Relaxed structures from a DFT study of Ge on P's site at the P core of the 90° Shockley partial in InP (F-43m)

They can include metastable forms and reference structures, such as a clean host or a free molecule. Learned potentials proposed many of the starting structures, and made any amorphous part.

The defect in the dipole's cell (GeIn288P287, charge -1), relaxed in r2SCAN:
576
Lattice="20.4103 -20.5032 0.021 22.9027 20.5032 -0.0398 0 0 16.707" pbc="T T T"
P 11.416 -10.664 0.024
P 21.141 -7.26 0.002
P 28.306 -7.264 0
In 8.951 -6.364 0.016
In 23.55 -6.395 -0.001
In 30.706 -6.428 0.021
P 30.789 -3.864 0.006
P 37.696 -3.945 0.004
P 8.85 -3.808 0.015
P 23.7 -3.835 -0.006
In 3.961 -2.975 0.006
In 18.932 -2.986 -0.004
In 1.104 0.429 0.004
In 8.183 0.406 0.034
P 36.902 2.943 -0.01
P 22.068 2.989 -0.012
In 17.375 3.897 -0.007
In 24.486 3.866 -0.016
In 39.297 3.852 -0.02
P 17.442 6.44 0.003
P 24.601 6.422 -0.007
In 34.299 7.248 -0.016
In 19.833 7.279 -0.006
In 27.026 7.265 -0.003
P 12.647 9.786 -0.015
P 19.842 9.83 0.003
P 27.054 9.829 -0.006
In 15.042 10.62 0.031
In 22.237 10.693 -0.01
In 29.474 10.69 0.006
P 22.182 13.251 -0.014
P 29.438 13.254 -0.015
In 17.392 14.016 -0.002
In 24.586 14.107 -0.021
In 19.635 17.495 -0.029
P 3.53 -0.438 0.067
In 31.86 3.794 0.121
P 31.866 6.388 0.06
P 15.006 13.165 0.087
In 14.545 0.591 0.195
In 33.197 -3.092 0.295
P 33.949 -0.64 0.922
In 12.054 0.593 1.461
P 36.022 -0.648 1.754
P 12.754 -3.716 1.928
In 12.672 -6.295 2.03
P 30.064 -0.491 2.001
In 25.394 0.448 1.986
In 40.843 0.449 2.041
P 11.423 3.037 2.011
In 6.754 3.897 2.031
In 13.784 3.938 2.045
In 9.064 7.281 2.028
P 22.839 20.058 2.048
P 17.636 -17.505 2.096
In 20.04 -16.646 2.099
P 19.915 -14.091 2.093
P 27.082 -14.059 2.066
In 15.023 -13.272 2.093
In 22.319 -13.239 2.091
P 15.035 -10.688 2.092
P 22.288 -10.681 2.088
P 29.448 -10.681 2.076
In 31.859 -9.901 2.087
In 10.215 -9.759 2.115
In 17.461 -9.826 2.093
In 24.687 -9.818 2.088
P 31.846 -7.364 2.091
P 17.518 -7.258 2.098
P 24.725 -7.263 2.085
P 10.231 -7.17 2.104
In 19.945 -6.405 2.091
In 27.125 -6.416 2.083
P 27.234 -3.859 2.072
P 5.22 -3.81 2.107
P 20.102 -3.844 2.096
In 36.522 -3.155 2.111
In 22.527 -2.966 2.078
In 29.631 -3.029 2.088
In 7.645 -2.912 2.141
In 15.28 -2.928 2.058
P 15.907 -0.442 2.116
P 22.951 -0.427 2.056
In 4.781 0.433 2.131
In 18.28 0.423 2.106
P 4.391 2.979 2.071
P 18.504 2.98 2.081
P 25.691 2.996 2.067
In 35.536 3.707 2.064
In 28.144 3.828 2.075
In 20.896 3.852 2.08
P 35.503 6.313 2.064
P 21.005 6.409 2.084
P 28.239 6.399 2.086
P 13.84 6.472 2.08
In 16.245 7.258 2.092
In 23.406 7.28 2.082
In 30.671 7.264 2.137
P 16.246 9.802 2.115
P 23.437 9.841 2.082
P 30.699 9.845 2.104
In 18.636 10.657 2.094
In 25.848 10.7 2.08
P 18.586 13.208 2.097
P 25.81 13.263 2.072
In 20.969 14.086 2.077
In 28.226 14.133 2.076
P 20.836 16.641 2.06
In 23.222 17.513 2.05
In 34.23 -6.551 2.225
P 7.235 -0.373 2.252
P 33.023 2.89 2.276
P 34.173 -4.02 2.416
In 32.374 0.419 2.649
P 12.318 -0.419 3.853
In 28.84 0.435 4.031
In 37.079 0.422 3.993
In 11.644 -2.883 4.087
P 26.452 -0.436 4.126
P 39.563 -0.439 4.06
P 14.92 2.97 4.118
P 36.846 2.967 4.144
P 7.875 3.106 4.141
In 39.283 3.834 4.13
In 10.265 3.938 4.11
P 10.256 6.48 4.118
P 24.435 16.651 4.143
In 19.638 17.527 4.137
P 21.233 -17.517 4.185
In 23.63 -16.658 4.185
P 16.273 -14.107 4.178
P 23.507 -14.104 4.179
In 18.692 -13.249 4.178
In 25.902 -13.249 4.172
P 11.418 -10.681 4.194
P 18.676 -10.688 4.177
P 25.855 -10.697 4.174
In 28.252 -9.87 4.168
In 13.831 -9.771 4.171
In 21.089 -9.831 4.175
P 21.142 -7.272 4.174
P 28.251 -7.329 4.173
P 13.86 -7.184 4.151
In 30.664 -6.59 4.185
In 16.31 -6.367 4.182
In 23.547 -6.401 4.17
In 9.03 -6.232 4.195
P 30.643 -4.067 4.163
P 37.708 -3.914 4.214
P 16.432 -3.803 4.189
P 23.691 -3.845 4.164
P 9.065 -3.626 4.199
In 3.936 -2.985 4.185
In 18.9 -2.967 4.177
In 26.097 -2.981 4.158
P 3.535 -0.443 4.175
P 19.363 -0.436 4.234
In 1.131 0.435 4.153
In 14.715 0.398 4.192
In 21.794 0.435 4.174
P 22.077 2.987 4.166
P 29.351 2.955 4.182
In 17.308 3.827 4.16
In 24.493 3.859 4.156
P 17.408 6.385 4.179
P 24.612 6.422 4.165
P 31.873 6.357 4.244
In 19.802 7.247 4.171
In 34.306 7.23 4.159
In 12.653 7.286 4.168
In 27.032 7.286 4.166
P 12.641 9.824 4.173
P 19.828 9.802 4.177
P 27.077 9.857 4.166
In 15.052 10.606 4.213
In 22.222 10.678 4.17
In 29.497 10.748 4.18
P 22.173 13.235 4.165
P 29.505 13.328 4.162
In 17.396 14.036 4.193
In 24.575 14.097 4.158
In 31.853 3.772 4.344
P 15.03 13.142 4.269
In 8.358 0.588 4.381
In 32.931 -3.124 4.487
P 32.255 -0.638 5.13
In 10.843 0.587 5.65
P 30.175 -0.63 5.948
P 36.121 -0.504 6.143
In 29.587 -3.123 6.238
In 40.813 0.433 6.15
In 25.363 0.463 6.242
P 11.429 3.036 6.174
In 20.879 3.839 6.247
In 13.819 3.854 6.221
In 28.125 3.858 6.241
P 13.834 6.41 6.237
In 9.067 7.276 6.22
P 25.8 13.248 6.244
In 28.213 14.115 6.242
P 20.833 16.653 6.23
In 23.22 17.525 6.23
P 22.846 20.075 6.196
P 17.599 -17.517 6.263
In 20.015 -16.661 6.267
P 19.9 -14.103 6.27
P 27.083 -14.065 6.274
In 22.309 -13.251 6.268
In 15.067 -13.227 6.268
P 15.05 -10.658 6.256
P 22.277 -10.691 6.267
P 29.45 -10.68 6.259
In 31.855 -9.878 6.287
In 10.216 -9.768 6.281
In 17.476 -9.817 6.263
In 24.676 -9.828 6.259
P 17.53 -7.256 6.256
P 24.708 -7.275 6.262
P 31.845 -7.339 6.298
P 10.23 -7.179 6.279
In 19.954 -6.405 6.26
In 27.111 -6.448 6.264
In 12.67 -6.301 6.263
P 27.193 -3.895 6.26
P 5.199 -3.836 6.264
P 20.108 -3.85 6.253
P 12.741 -3.716 6.269
In 36.505 -3.05 6.28
In 22.531 -2.976 6.255
In 7.612 -2.918 6.265
In 15.248 -2.915 6.299
P 6.99 -0.43 6.315
P 22.956 -0.438 6.259
In 4.622 0.427 6.298
In 18.119 0.428 6.306
P 4.385 2.985 6.258
P 18.476 2.974 6.254
P 25.682 3.008 6.251
In 35.638 3.837 6.277
In 6.758 3.889 6.257
P 20.997 6.399 6.257
P 28.229 6.42 6.261
P 35.552 6.401 6.254
In 16.23 7.239 6.27
In 23.4 7.269 6.25
In 30.663 7.272 6.307
P 16.243 9.787 6.298
P 23.431 9.83 6.256
P 30.697 9.848 6.271
In 18.635 10.643 6.267
In 25.842 10.688 6.253
P 18.595 13.194 6.271
In 20.971 14.094 6.251
In 34.238 -6.532 6.368
P 15.658 -0.378 6.416
P 33.219 2.937 6.434
P 34.19 -3.991 6.487
In 33.839 0.461 6.831
P 10.573 -0.435 8.027
In 29.132 0.439 8.192
In 37.353 0.404 8.179
In 25.894 -13.2 8.346
P 25.873 -10.651 8.348
In 28.278 -9.819 8.345
P 13.893 -7.231 8.328
In 16.333 -6.398 8.349
P 16.485 -3.844 8.344
P 23.696 -3.837 8.347
In 18.93 -2.988 8.349
In 26.104 -2.957 8.341
In 11.27 -2.903 8.259
P 19.364 -0.455 8.343
P 39.742 -0.454 8.284
P 26.642 -0.43 8.258
In 21.767 0.439 8.326
P 7.933 2.982 8.323
P 22.061 2.988 8.338
P 29.382 2.982 8.306
P 14.998 3.103 8.334
In 39.287 3.85 8.327
In 10.293 3.892 8.274
In 17.373 3.896 8.348
In 24.475 3.868 8.333
P 10.254 6.439 8.3
P 24.595 6.423 8.344
In 12.656 7.245 8.325
In 19.832 7.279 8.349
P 12.648 9.786 8.337
P 27.05 9.833 8.346
In 22.237 10.694 8.345
P 22.183 13.252 8.34
P 29.437 13.258 8.337
In 24.586 14.108 8.334
P 24.453 16.664 8.317
In 19.635 17.494 8.326
P 21.222 -17.519 8.355
In 23.617 -16.656 8.36
P 16.276 -14.092 8.363
P 23.511 -14.097 8.356
In 18.696 -13.24 8.361
P 11.414 -10.67 8.376
P 18.673 -10.677 8.358
In 13.84 -9.803 8.353
In 21.088 -9.824 8.355
P 21.138 -7.263 8.355
P 28.305 -7.265 8.353
In 8.95 -6.364 8.369
In 23.547 -6.398 8.352
In 30.705 -6.431 8.375
P 30.784 -3.866 8.362
P 37.691 -3.932 8.358
P 8.85 -3.808 8.368
In 3.962 -2.973 8.361
P 3.53 -0.437 8.42
In 1.105 0.429 8.357
In 8.184 0.407 8.388
P 36.874 2.936 8.351
P 17.441 6.439 8.358
P 31.877 6.364 8.39
In 34.303 7.245 8.351
In 27.018 7.271 8.352
P 19.843 9.829 8.358
In 15.043 10.621 8.385
In 29.469 10.695 8.359
P 15.007 13.167 8.441
In 17.391 14.024 8.352
In 14.544 0.59 8.548
In 31.865 3.779 8.459
In 33.188 -3.087 8.644
P 33.93 -0.619 9.262
In 12.054 0.593 9.815
P 36.002 -0.628 10.109
P 12.754 -3.717 10.28
In 25.387 0.448 10.342
P 17.635 -17.505 10.438
In 20.04 -16.646 10.445
P 19.914 -14.092 10.445
P 27.081 -14.06 10.419
In 22.319 -13.24 10.443
P 15.034 -10.688 10.448
P 22.287 -10.682 10.44
P 29.448 -10.683 10.429
In 31.859 -9.904 10.439
In 17.46 -9.826 10.449
In 24.685 -9.82 10.44
P 31.845 -7.368 10.444
P 24.722 -7.265 10.438
In 19.944 -6.405 10.445
In 27.122 -6.42 10.437
In 12.672 -6.296 10.382
P 27.229 -3.863 10.426
P 20.1 -3.845 10.449
In 22.525 -2.967 10.432
In 29.627 -3.036 10.449
In 15.28 -2.929 10.411
P 30.057 -0.498 10.354
P 22.946 -0.428 10.409
In 40.843 0.449 10.397
P 4.391 2.979 10.424
P 11.423 3.037 10.366
P 18.504 2.979 10.435
P 25.687 2.995 10.405
In 35.53 3.708 10.446
In 28.14 3.828 10.415
In 6.754 3.896 10.384
In 13.784 3.939 10.4
In 20.896 3.852 10.435
P 35.503 6.313 10.427
P 21.005 6.409 10.439
P 28.24 6.398 10.428
P 13.84 6.472 10.434
In 9.064 7.279 10.381
In 16.245 7.259 10.446
In 23.406 7.28 10.438
P 23.437 9.84 10.436
P 30.701 9.836 10.443
In 18.636 10.658 10.447
In 25.848 10.7 10.436
P 18.586 13.208 10.447
P 25.811 13.263 10.426
In 20.969 14.086 10.431
In 28.227 14.132 10.431
P 20.836 16.642 10.414
In 23.222 17.513 10.404
P 22.838 20.059 10.401
In 15.023 -13.272 10.456
In 10.214 -9.761 10.47
P 17.517 -7.258 10.452
P 10.231 -7.172 10.455
P 5.22 -3.811 10.461
In 36.511 -3.141 10.462
In 7.645 -2.912 10.495
P 15.907 -0.442 10.469
In 4.781 0.433 10.485
In 18.28 0.422 10.459
In 30.676 7.253 10.484
P 16.245 9.803 10.469
In 34.227 -6.547 10.575
P 7.235 -0.374 10.606
P 33.016 2.892 10.58
P 34.166 -4.013 10.761
In 32.359 0.422 11.021
P 12.319 -0.419 12.207
In 11.644 -2.884 12.44
P 39.562 -0.438 12.414
In 28.833 0.439 12.381
In 37.078 0.434 12.373
P 21.229 -17.517 12.535
In 23.627 -16.66 12.537
P 16.28 -14.101 12.535
P 23.505 -14.106 12.532
In 25.9 -13.252 12.525
In 18.696 -13.245 12.532
P 11.419 -10.677 12.547
P 18.68 -10.684 12.531
P 25.851 -10.701 12.527
In 28.248 -9.877 12.522
In 13.831 -9.765 12.526
In 21.092 -9.829 12.529
P 21.143 -7.27 12.527
P 28.244 -7.337 12.526
P 13.861 -7.179 12.504
In 30.657 -6.604 12.539
In 16.312 -6.364 12.536
In 23.547 -6.401 12.524
In 9.03 -6.234 12.547
P 30.633 -4.087 12.517
P 16.433 -3.8 12.542
P 23.69 -3.845 12.518
In 3.936 -2.986 12.539
In 18.901 -2.965 12.531
In 26.095 -2.982 12.513
P 3.535 -0.444 12.528
P 26.448 -0.438 12.479
In 1.13 0.435 12.506
In 14.716 0.398 12.546
In 21.795 0.436 12.529
P 14.921 2.97 12.472
P 22.083 2.987 12.517
P 29.325 2.956 12.508
P 36.873 2.977 12.501
P 7.874 3.105 12.495
In 17.309 3.827 12.515
In 39.295 3.839 12.477
In 10.265 3.937 12.464
In 24.501 3.857 12.507
P 17.408 6.386 12.533
P 24.617 6.42 12.517
P 10.255 6.479 12.472
In 19.804 7.246 12.526
In 34.302 7.232 12.527
In 12.653 7.285 12.521
In 27.04 7.28 12.519
P 12.64 9.824 12.527
P 19.829 9.802 12.53
P 27.081 9.852 12.518
In 22.223 10.677 12.525
In 29.504 10.737 12.529
P 22.173 13.234 12.518
P 29.508 13.321 12.512
In 17.394 14.037 12.541
In 24.575 14.095 12.512
P 24.435 16.65 12.497
In 19.635 17.528 12.49
P 37.706 -3.915 12.557
P 9.065 -3.627 12.552
P 19.364 -0.435 12.587
P 31.867 6.359 12.577
In 15.05 10.61 12.565
P 15.026 13.147 12.619
In 8.358 0.587 12.735
In 31.836 3.762 12.688
In 32.918 -3.134 12.834
P 32.271 -0.667 13.47
In 10.843 0.587 14.004
P 30.186 -0.634 14.283
P 36.123 -0.534 14.503
In 40.813 0.435 14.505
P 11.429 3.036 14.528
P 22.847 20.075 14.549
P 17.603 -17.515 14.616
In 20.017 -16.661 14.621
P 19.903 -14.102 14.624
P 27.081 -14.066 14.627
In 15.078 -13.201 14.622
In 22.31 -13.25 14.622
P 22.278 -10.69 14.621
P 29.449 -10.683 14.613
P 15.063 -10.635 14.61
In 31.853 -9.881 14.642
In 10.217 -9.765 14.635
In 17.486 -9.803 14.617
In 24.676 -9.828 14.612
P 24.709 -7.274 14.616
P 10.231 -7.176 14.632
P 17.536 -7.245 14.609
In 19.959 -6.399 14.614
In 27.111 -6.447 14.617
In 12.671 -6.298 14.617
P 27.194 -3.895 14.614
P 5.199 -3.841 14.617
P 20.11 -3.845 14.608
P 12.742 -3.713 14.622
In 29.589 -3.12 14.588
In 36.513 -3.062 14.632
In 22.534 -2.973 14.61
In 7.612 -2.919 14.618
P 22.959 -0.436 14.614
In 25.368 0.463 14.599
P 4.381 2.984 14.611
P 18.482 2.975 14.608
P 25.686 3.007 14.605
In 20.887 3.838 14.601
In 6.755 3.887 14.611
In 13.82 3.854 14.575
In 28.134 3.852 14.595
In 35.623 3.853 14.627
P 13.834 6.41 14.591
P 21.001 6.399 14.611
P 28.237 6.416 14.613
P 35.582 6.432 14.608
In 16.229 7.24 14.623
In 9.065 7.274 14.574
In 23.406 7.266 14.604
P 23.434 9.827 14.609
P 30.7 9.845 14.623
In 18.635 10.643 14.619
In 25.847 10.683 14.606
P 18.593 13.193 14.62
P 25.802 13.244 14.597
In 20.97 14.094 14.603
In 28.216 14.109 14.594
P 20.832 16.652 14.581
In 23.218 17.525 14.582
P 31.844 -7.343 14.652
In 34.235 -6.53 14.722
In 15.249 -2.913 14.653
P 6.989 -0.431 14.668
In 4.62 0.426 14.651
In 18.122 0.429 14.66
In 30.675 7.264 14.657
P 16.242 9.788 14.65
P 34.19 -3.993 14.836
P 15.66 -0.376 14.769
Ge 33.194 2.955 14.783
In 33.853 0.477 15.192
P 10.572 -0.435 16.381
In 37.352 0.409 16.524
In 29.153 0.452 16.534
In 11.27 -2.903 16.613
P 39.743 -0.455 16.637
P 26.656 -0.427 16.612
In 10.291 3.892 16.628
P 21.219 -17.519 16.712
In 23.614 -16.656 16.715
P 16.284 -14.088 16.713
P 23.511 -14.097 16.71
In 18.7 -13.236 16.715
In 25.894 -13.2 16.7
P 18.678 -10.673 16.711
P 25.874 -10.651 16.702
In 13.84 -9.797 16.705
In 21.092 -9.821 16.709
In 28.278 -9.818 16.698
P 13.895 -7.226 16.682
In 16.335 -6.394 16.703
P 16.486 -3.84 16.698
In 26.108 -2.951 16.694
P 19.367 -0.452 16.697
In 21.771 0.441 16.681
P 7.931 2.982 16.676
P 29.366 2.993 16.683
P 15 3.104 16.687
P 10.253 6.439 16.654
In 12.655 7.244 16.679
P 24.453 16.663 16.67
